Calculated properties

According to transition-state theory with Eckart tunneling on r2SCAN-D4//ωB97X-D3(BJ), the gas-phase oxidative addition Mo(CH2CHCH2)Cp(CO) + SiH2Cl2 → Mo(CH2CHCH2)(SiH2Cl)CpCl(CO) (remark: the same calculation in ωB97M-V missed its lab check on rates; part of the path wasn't followed, so the barrier may be higher; overstated, as the saddle lies below the reactants; may be far slower at low pressure) has a log₁₀[k_∞(100 °C)/(cm³ molec⁻¹ s⁻¹)] of -13.6, a log₁₀[k_∞(200 °C)/(cm³ molec⁻¹ s⁻¹)] of -14.1, a log₁₀[k_∞(300 °C)/(cm³ molec⁻¹ s⁻¹)] of -14.5 and a log₁₀[k_∞(400 °C)/(cm³ molec⁻¹ s⁻¹)] of -14.7.

According to transition-state theory with Eckart tunneling on ωB97M-V//ωB97X-D3(BJ), the gas-phase reaction HfCpCl3 + Si(OCH3)(OSiH3)3 → Hf(CH3O)CpCl2 + SiCl(OSiH3)3 (second reactant: a molecular model of a methoxy group; surface modeled: silica) (remark: not checked against measurements; another of the model's groups binds in the highest saddle, which may lie too low) has a log₁₀[k_∞(100 °C)/(cm³ molec⁻¹ s⁻¹)] of -24.4, a log₁₀[k_∞(200 °C)/(cm³ molec⁻¹ s⁻¹)] of -23.3, a log₁₀[k_∞(300 °C)/(cm³ molec⁻¹ s⁻¹)] of -22.5 and a log₁₀[k_∞(400 °C)/(cm³ molec⁻¹ s⁻¹)] of -21.8.

At the transition-state theory with Eckart tunneling on r2SCAN-D4//ωB97X-D3(BJ) level, the bimolecular gas-phase abstraction step H + TiF4 → TiF3 + HF (remark: not checked against measurements) shows a log₁₀[k_∞(100 °C)/(cm³ molec⁻¹ s⁻¹)] of -18.6, a log₁₀[k_∞(200 °C)/(cm³ molec⁻¹ s⁻¹)] of -16.7, a log₁₀[k_∞(300 °C)/(cm³ molec⁻¹ s⁻¹)] of -15.5 and a log₁₀[k_∞(400 °C)/(cm³ molec⁻¹ s⁻¹)] of -14.7.

According to transition-state theory with Eckart tunneling on r2SCAN-D4//ωB97X-D3(BJ), the gas-phase abstraction Si(CH3)3(N(CH3)2) + H → Si(CH3)3(N(CH2)(CH3)) + H2 has a log₁₀[k_∞(100 °C)/(cm³ molec⁻¹ s⁻¹)] of -8.8, a log₁₀[k_∞(200 °C)/(cm³ molec⁻¹ s⁻¹)] of -9.0, a log₁₀[k_∞(300 °C)/(cm³ molec⁻¹ s⁻¹)] of -9.1 and a log₁₀[k_∞(400 °C)/(cm³ molec⁻¹ s⁻¹)] of -9.2.

At the transition-state theory with Eckart tunneling on PBE0-D3(BJ)//ωB97X-D3(BJ) level, the gas-phase abstraction Ru(dmbd)(CO)3 + NH2 → Ru(CH3C(CH2)C(CH2)CH2)(CO)3 + NH3 (dmbd: 2,3-dimethylbutadiene) (remark: not checked against measurements) shows a log₁₀[k_∞(100 °C)/(cm³ molec⁻¹ s⁻¹)] of -14.7, a log₁₀[k_∞(200 °C)/(cm³ molec⁻¹ s⁻¹)] of -14.5, a log₁₀[k_∞(300 °C)/(cm³ molec⁻¹ s⁻¹)] of -14.3 and a log₁₀[k_∞(400 °C)/(cm³ molec⁻¹ s⁻¹)] of -14.1.

At the transition-state theory with Eckart tunneling on ωB97M-V//ωB97X-D3(BJ) level, the gas-phase ligand exchange IrCl3 + Si2H6 → IrHCl2 + SiH3SiH2Cl (remark: not checked against measurements; in ωB97M-V at 300 °C it's limited by collisions, so only an upper bound; overstated, as the saddle lies below the reactants; strong spin-orbit coupling is left out) shows a log₁₀[k_∞(100 °C)/(cm³ molec⁻¹ s⁻¹)] of -9.5, a log₁₀[k_∞(200 °C)/(cm³ molec⁻¹ s⁻¹)] of -9.5, a log₁₀[k_∞(300 °C)/(cm³ molec⁻¹ s⁻¹)] of -9.4 and a log₁₀[k_∞(400 °C)/(cm³ molec⁻¹ s⁻¹)] of -9.4.

At the transition-state theory with Eckart tunneling on ωB97M-V//ωB97X-D3(BJ) level, the gas-phase reaction HN(CH3)2 + cyclo[NHSiH2NHSiH2] → CH3N(CH3)SiH2NHSiH2NH2 (second reactant: a molecular model of a silazane ring of two Si; surface modeled: silicon nitride) (remark: not checked against measurements; a structure keeps a stray imaginary mode) shows a log₁₀[k_∞(100 °C)/(cm³ molec⁻¹ s⁻¹)] of -19.9, a log₁₀[k_∞(200 °C)/(cm³ molec⁻¹ s⁻¹)] of -18.7, a log₁₀[k_∞(300 °C)/(cm³ molec⁻¹ s⁻¹)] of -18.0 and a log₁₀[k_∞(400 °C)/(cm³ molec⁻¹ s⁻¹)] of -17.4.

At the transition-state theory with Eckart tunneling on PBE0-D3(BJ)//ωB97X-D3(BJ) level, the gas-phase oxidative addition Rh(C2H4)2(acac) + SiH4 → RhH(C2H4)2(SiH3)(acac) (acac: acetylacetonate) (remark: the same calculation in ωB97M-V missed its lab check on rates; may be far slower at low pressure) shows a log₁₀[k_∞(100 °C)/(cm³ molec⁻¹ s⁻¹)] of -16.9, a log₁₀[k_∞(200 °C)/(cm³ molec⁻¹ s⁻¹)] of -16.2, a log₁₀[k_∞(300 °C)/(cm³ molec⁻¹ s⁻¹)] of -15.7 and a log₁₀[k_∞(400 °C)/(cm³ molec⁻¹ s⁻¹)] of -15.3.

According to transition-state theory with Eckart tunneling on PBE0-D3(BJ)//ωB97X-D3(BJ), the gas-phase protolysis MoO2Br2 + CH3CH(CH3)OH → MoO2(CH3CH(CH3)O)Br + HBr (remark: the same calculation in ωB97M-V missed its lab check on rates) has a log₁₀[k_∞(100 °C)/(cm³ molec⁻¹ s⁻¹)] of -18.4, a log₁₀[k_∞(200 °C)/(cm³ molec⁻¹ s⁻¹)] of -17.8, a log₁₀[k_∞(300 °C)/(cm³ molec⁻¹ s⁻¹)] of -17.4 and a log₁₀[k_∞(400 °C)/(cm³ molec⁻¹ s⁻¹)] of -17.1.

According to transition-state theory with Eckart tunneling on PW6B95-D3(BJ)//ωB97X-D3(BJ), the gas-phase ligand exchange SiHCl3 + Al(N(CH3)2)3 → SiCl3N(CH3)2 + AlH(N(CH3)2)2 (remark: not checked against measurements; part of the path wasn't followed, so the barrier may be higher; a far lower saddle may exist) has a log₁₀[k_∞(100 °C)/(cm³ molec⁻¹ s⁻¹)] of -17.0, a log₁₀[k_∞(200 °C)/(cm³ molec⁻¹ s⁻¹)] of -16.7, a log₁₀[k_∞(300 °C)/(cm³ molec⁻¹ s⁻¹)] of -16.5 and a log₁₀[k_∞(400 °C)/(cm³ molec⁻¹ s⁻¹)] of -16.3.

At the transition-state theory with Eckart tunneling on ωB97M-V//ωB97X-D3(BJ) level, the exchange reaction AlF3(g) + Si2H6(g) → AlHF2(g) + SiH3SiH2F(g) (remark: not checked against measurements) shows a log₁₀[k_∞(100 °C)/(cm³ molec⁻¹ s⁻¹)] of -18.3, a log₁₀[k_∞(200 °C)/(cm³ molec⁻¹ s⁻¹)] of -17.4, a log₁₀[k_∞(300 °C)/(cm³ molec⁻¹ s⁻¹)] of -16.7 and a log₁₀[k_∞(400 °C)/(cm³ molec⁻¹ s⁻¹)] of -16.2.

According to transition-state theory with Eckart tunneling on r2SCAN-D4//ωB97X-D3(BJ), the exchange reaction HfCl4(g) + SiH2Cl2(g) → HfHCl3(g) + SiHCl3(g) (remark: not checked against measurements; a lower saddle may exist) has a log₁₀[k_∞(100 °C)/(cm³ molec⁻¹ s⁻¹)] of -31.9, a log₁₀[k_∞(200 °C)/(cm³ molec⁻¹ s⁻¹)] of -28.3, a log₁₀[k_∞(300 °C)/(cm³ molec⁻¹ s⁻¹)] of -26.0 and a log₁₀[k_∞(400 °C)/(cm³ molec⁻¹ s⁻¹)] of -24.3.

At the transition-state theory with Eckart tunneling on PBE0-D3(BJ)//ωB97X-D3(BJ) level, the gas-phase oxidative addition RhCl(PF3) + CH3CH2I → Rh(C2H5)ClI(PF3) (remark: the same calculation in ωB97M-V missed its lab check on rates; needs a change of spin, so may be far slower; overstated, as the saddle lies below the reactants; may be far slower at low pressure; backside and radical paths weren't searched) shows a log10 of the high-pressure-limit rate constant (cm³ molecule⁻¹ s⁻¹) for the singlet pathway at 100 °C of -9.8, a log10 of the high-pressure-limit rate constant (cm³ molecule⁻¹ s⁻¹) for the singlet pathway at 200 °C of -10.7, a log10 of the high-pressure-limit rate constant (cm³ molecule⁻¹ s⁻¹) for the singlet pathway at 300 °C of -11.5 and a log10 of the high-pressure-limit rate constant (cm³ molecule⁻¹ s⁻¹) for the singlet pathway at 400 °C of -12.1.

According to transition-state theory with Eckart tunneling on ωB97M-V//ωB97X-D3(BJ), the gas-phase ligand exchange Si(CH3)3(N(CH3)2) + AlH3 → SiH(CH3)3 + AlH2(N(CH3)2) (remark: not checked against measurements; overstated, as the saddle lies below the reactants) has a log₁₀[k_∞(100 °C)/(cm³ molec⁻¹ s⁻¹)] of -13.8, a log₁₀[k_∞(200 °C)/(cm³ molec⁻¹ s⁻¹)] of -14.0, a log₁₀[k_∞(300 °C)/(cm³ molec⁻¹ s⁻¹)] of -14.1 and a log₁₀[k_∞(400 °C)/(cm³ molec⁻¹ s⁻¹)] of -14.2.

According to transition-state theory with Eckart tunneling on ωB97M-V//ωB97X-D3(BJ), the gas-phase protolysis RuCp2 + HI → RuCpI + CpH (remark: this method missed its lab check on rates) has a log₁₀[k_∞(100 °C)/(cm³ molec⁻¹ s⁻¹)] of -30.8, a log₁₀[k_∞(200 °C)/(cm³ molec⁻¹ s⁻¹)] of -26.9, a log₁₀[k_∞(300 °C)/(cm³ molec⁻¹ s⁻¹)] of -24.4 and a log₁₀[k_∞(400 °C)/(cm³ molec⁻¹ s⁻¹)] of -22.7.

At the transition-state theory with Eckart tunneling on PW6B95-D3(BJ)//ωB97X-D3(BJ) level, the exchange reaction Al(CH3)2Cl(g) + SiCl4(g) → Al(CH3)Cl2(g) + SiCl3CH3(g) (remark: not checked against measurements) shows a log₁₀[k_∞(100 °C)/(cm³ molec⁻¹ s⁻¹)] of -27.2, a log₁₀[k_∞(200 °C)/(cm³ molec⁻¹ s⁻¹)] of -24.7, a log₁₀[k_∞(300 °C)/(cm³ molec⁻¹ s⁻¹)] of -23.1 and a log₁₀[k_∞(400 °C)/(cm³ molec⁻¹ s⁻¹)] of -21.9.

According to transition-state theory with Eckart tunneling on PBE0-D3(BJ)//ωB97X-D3(BJ), the gas-phase reaction MoO2Cl2 + C6H5OH → MoO(OC6H5)(OH)Cl2 (second reactant: a molecular model of a phenolic hydroxyl; surface modeled: an oxidised carbon mask, or a resist) (remark: not checked against measurements) has a log₁₀[k_∞(100 °C)/(cm³ molec⁻¹ s⁻¹)] of -24.0, a log₁₀[k_∞(200 °C)/(cm³ molec⁻¹ s⁻¹)] of -22.3, a log₁₀[k_∞(300 °C)/(cm³ molec⁻¹ s⁻¹)] of -21.2 and a log₁₀[k_∞(400 °C)/(cm³ molec⁻¹ s⁻¹)] of -20.4.

At the transition-state theory with Eckart tunneling on ωB97M-V//ωB97X-D3(BJ) level, the gas-phase reaction Ru(cyclo[CHCHCHCHN])(EtCp) + SiH(NH2)3 → RuH(EtCp) + Si(NH2)3(cyclo[NCHCHCHCH]) (second reactant: a molecular model of a hydride on nitride; surface modeled: silicon nitride) (remark: not checked against measurements; in ωB97M-V at 300 °C it's limited by the products' separation, so only an upper bound; another of the model's groups binds in the highest saddle, which may lie too low) shows a log₁₀[k_∞(100 °C)/(cm³ molec⁻¹ s⁻¹)] of -34.6, a log₁₀[k_∞(200 °C)/(cm³ molec⁻¹ s⁻¹)] of -29.0, a log₁₀[k_∞(300 °C)/(cm³ molec⁻¹ s⁻¹)] of -25.4 and a log₁₀[k_∞(400 °C)/(cm³ molec⁻¹ s⁻¹)] of -22.8.

At the transition-state theory with Eckart tunneling on PBE0-D3(BJ)//ωB97X-D3(BJ) level, the gas-phase abstraction pathway from InCl3 + SiH3 to InCl2 + SiH3Cl (remark: overstated, as the saddle lies below the reactants) shows a log₁₀[k_∞(100 °C)/(cm³ molec⁻¹ s⁻¹)] of -9.4, a log₁₀[k_∞(200 °C)/(cm³ molec⁻¹ s⁻¹)] of -9.6, a log₁₀[k_∞(300 °C)/(cm³ molec⁻¹ s⁻¹)] of -10.0 and a log₁₀[k_∞(400 °C)/(cm³ molec⁻¹ s⁻¹)] of -10.4.

According to transition-state theory with Eckart tunneling on PBE0-D3(BJ)//ωB97X-D3(BJ), the oxidative addition IrCl(CO)2(g) + HCl(g) → IrHCl2(CO)2(g) (remark: the same calculation in ωB97M-V missed its lab check on rates; overstated, as the saddle lies below the reactants; may be far slower at low pressure) has a log₁₀[k_∞(100 °C)/(cm³ molec⁻¹ s⁻¹)] of -9.8, a log₁₀[k_∞(200 °C)/(cm³ molec⁻¹ s⁻¹)] of -10.4, a log₁₀[k_∞(300 °C)/(cm³ molec⁻¹ s⁻¹)] of -10.9 and a log₁₀[k_∞(400 °C)/(cm³ molec⁻¹ s⁻¹)] of -11.2.

At the transition-state theory with Eckart tunneling on PW6B95-D3(BJ)//ωB97X-D3(BJ) level, the bimolecular gas-phase abstraction step H + SiH2I2 → SiH2I + HI shows a log₁₀[k_∞(100 °C)/(cm³ molec⁻¹ s⁻¹)] of -11.8, a log₁₀[k_∞(200 °C)/(cm³ molec⁻¹ s⁻¹)] of -11.5, a log₁₀[k_∞(300 °C)/(cm³ molec⁻¹ s⁻¹)] of -11.2 and a log₁₀[k_∞(400 °C)/(cm³ molec⁻¹ s⁻¹)] of -11.0.

At the transition-state theory with Eckart tunneling on PBE0-D3(BJ)//ωB97X-D3(BJ) level, the gas-phase reaction Ru(C2H5)Cp(CO) + Si(OH)3(Si(OH)3) → Ru(Si(OH)3)2(C2H5)Cp(CO) (second reactant: a molecular model of an oxygen vacancy, which is an Si-Si bond; surface modeled: silica) (remark: not checked against measurements) shows a log₁₀[k_∞(100 °C)/(cm³ molec⁻¹ s⁻¹)] of -26.8, a log₁₀[k_∞(200 °C)/(cm³ molec⁻¹ s⁻¹)] of -24.9, a log₁₀[k_∞(300 °C)/(cm³ molec⁻¹ s⁻¹)] of -23.5 and a log₁₀[k_∞(400 °C)/(cm³ molec⁻¹ s⁻¹)] of -22.6.

According to transition-state theory with Eckart tunneling on r2SCAN-D4//ωB97X-D3(BJ), the gas-phase reaction SiHCl3 + (CH3)2NNH2 → SiCl3NHN(CH3)2 + H2 (remark: the same calculation in ωB97M-V missed its lab check on rates) has a log₁₀[k_∞(100 °C)/(cm³ molec⁻¹ s⁻¹)] of -33.2, a log₁₀[k_∞(200 °C)/(cm³ molec⁻¹ s⁻¹)] of -29.7, a log₁₀[k_∞(300 °C)/(cm³ molec⁻¹ s⁻¹)] of -27.2 and a log₁₀[k_∞(400 °C)/(cm³ molec⁻¹ s⁻¹)] of -25.5.

At the transition-state theory with Eckart tunneling on PBE0-D3(BJ)//ωB97X-D3(BJ) level, the gas-phase reaction Al(CH3CH(CH3)O)(CH3)2 + SiF(OH)(OSiH3)2 → Al(OSiF(OSiH3)2)(CH3CH(CH3)O)(CH3) + CH4 (second reactant: a molecular model of a silanol beside a fluoride; surface modeled: silica) (remark: not checked against measurements; overstated, as the saddle lies below the reactants) shows a log₁₀[k_∞(100 °C)/(cm³ molec⁻¹ s⁻¹)] of -13.4, a log₁₀[k_∞(200 °C)/(cm³ molec⁻¹ s⁻¹)] of -14.5, a log₁₀[k_∞(300 °C)/(cm³ molec⁻¹ s⁻¹)] of -15.2 and a log₁₀[k_∞(400 °C)/(cm³ molec⁻¹ s⁻¹)] of -15.6.

According to transition-state theory with Eckart tunneling on PW6B95-D3(BJ)//ωB97X-D3(BJ), the gas-phase abstraction Ru(EtCp)2 + CH3 → Ru(cyclo[C(CHCH3)CHCHCHCH])(EtCp) + CH4 (remark: not checked against measurements) has a log₁₀[k_∞(100 °C)/(cm³ molec⁻¹ s⁻¹)] of -16.9, a log₁₀[k_∞(200 °C)/(cm³ molec⁻¹ s⁻¹)] of -16.1, a log₁₀[k_∞(300 °C)/(cm³ molec⁻¹ s⁻¹)] of -15.6 and a log₁₀[k_∞(400 °C)/(cm³ molec⁻¹ s⁻¹)] of -15.1.

At the transition-state theory with Eckart tunneling on PBE0-D3(BJ)//ωB97X-D3(BJ) level, the oxidative addition Ir(CH2CHCH2)(CO)3(g) + SiH2Cl2(g) → Ir(CH2CHCH2)(SiH2Cl)Cl(CO)3(g) (remark: the same calculation in ωB97M-V missed its lab check on rates; may be far slower at low pressure) shows a log₁₀[k_∞(100 °C)/(cm³ molec⁻¹ s⁻¹)] of -31.1, a log₁₀[k_∞(200 °C)/(cm³ molec⁻¹ s⁻¹)] of -27.7, a log₁₀[k_∞(300 °C)/(cm³ molec⁻¹ s⁻¹)] of -25.5 and a log₁₀[k_∞(400 °C)/(cm³ molec⁻¹ s⁻¹)] of -23.9.

According to transition-state theory with Eckart tunneling on ωB97M-V//ωB97X-D3(BJ), the gas-phase reaction RuO4 + SiH(OSiH3)3 → RuH(O)3(OSi(OSiH3)3) (second reactant: a molecular model of a hydride; surface modeled: silica) (remark: not checked against measurements) has a log₁₀[k_∞(100 °C)/(cm³ molec⁻¹ s⁻¹)] of -33.8, a log₁₀[k_∞(200 °C)/(cm³ molec⁻¹ s⁻¹)] of -29.8, a log₁₀[k_∞(300 °C)/(cm³ molec⁻¹ s⁻¹)] of -27.1 and a log₁₀[k_∞(400 °C)/(cm³ molec⁻¹ s⁻¹)] of -25.3.

According to transition-state theory with Eckart tunneling on ωB97M-V//ωB97X-D3(BJ), the gas-phase reaction Hf(CH3O)3Cp + SiH3OH → Hf(OSiH3)(CH3O)2Cp + CH3OH (second reactant: a molecular model of a lone silanol, in its smallest model; surface modeled: silica) (remark: not checked against measurements; overstated, as the saddle lies below the reactants) has a log₁₀[k_∞(100 °C)/(cm³ molec⁻¹ s⁻¹)] of -12.6, a log₁₀[k_∞(200 °C)/(cm³ molec⁻¹ s⁻¹)] of -13.3, a log₁₀[k_∞(300 °C)/(cm³ molec⁻¹ s⁻¹)] of -13.7 and a log₁₀[k_∞(400 °C)/(cm³ molec⁻¹ s⁻¹)] of -14.0.

At the transition-state theory with Eckart tunneling on ωB97M-V//ωB97X-D3(BJ) level, the gas-phase reaction NbF5 + HI → NbF4I + HF (remark: this method missed its lab check on rates) shows a log₁₀[k_∞(100 °C)/(cm³ molec⁻¹ s⁻¹)] of -19.8, a log₁₀[k_∞(200 °C)/(cm³ molec⁻¹ s⁻¹)] of -18.3, a log₁₀[k_∞(300 °C)/(cm³ molec⁻¹ s⁻¹)] of -17.3 and a log₁₀[k_∞(400 °C)/(cm³ molec⁻¹ s⁻¹)] of -16.6.

According to transition-state theory with Eckart tunneling on r2SCAN-D4//ωB97X-D3(BJ), the gas-phase ligand exchange Rh(acac)(cod) + AlH3 → RhH(cod) + AlH2(acac) (acac: acetylacetonate, cod: 1,5-cyclooctadiene) (remark: not checked against measurements; in ωB97M-V at 300 °C it's limited by collisions, so only an upper bound; a lower saddle may exist; overstated, as the saddle lies below the reactants; the pair may be trapped as a complex) has a log₁₀[k_∞(100 °C)/(cm³ molec⁻¹ s⁻¹)] of -9.4, a log₁₀[k_∞(200 °C)/(cm³ molec⁻¹ s⁻¹)] of -9.3, a log₁₀[k_∞(300 °C)/(cm³ molec⁻¹ s⁻¹)] of -9.3 and a log₁₀[k_∞(400 °C)/(cm³ molec⁻¹ s⁻¹)] of -9.2.

At the transition-state theory with Eckart tunneling on PW6B95-D3(BJ)//ωB97X-D3(BJ) level, the gas-phase silylation TiCpCl3 + SiH4 → Ti(SiH3)CpCl2 + HCl (remark: not checked against measurements) shows a log₁₀[k_∞(100 °C)/(cm³ molec⁻¹ s⁻¹)] of -39.4, a log₁₀[k_∞(200 °C)/(cm³ molec⁻¹ s⁻¹)] of -34.0, a log₁₀[k_∞(300 °C)/(cm³ molec⁻¹ s⁻¹)] of -30.4 and a log₁₀[k_∞(400 °C)/(cm³ molec⁻¹ s⁻¹)] of -27.9.

According to transition-state theory with Eckart tunneling on r2SCAN-D4//ωB97X-D3(BJ), the gas-phase silylation Pt(CH2CHCH2)2 + SiH4 → Pt(CH2CHCH2)(SiH3) + CH3CHCH2 (remark: not checked against measurements; part of the path wasn't followed, so the barrier may be higher; the pair may be trapped as a complex) has a log₁₀[k_∞(100 °C)/(cm³ molec⁻¹ s⁻¹)] of -17.1, a log₁₀[k_∞(200 °C)/(cm³ molec⁻¹ s⁻¹)] of -16.0, a log₁₀[k_∞(300 °C)/(cm³ molec⁻¹ s⁻¹)] of -15.3 and a log₁₀[k_∞(400 °C)/(cm³ molec⁻¹ s⁻¹)] of -14.7.